DFT results

According to G0W0 with spin-orbit coupling, Ca2ScSbO6 (space group #146) has a theoretical band gap of 6.67 eV.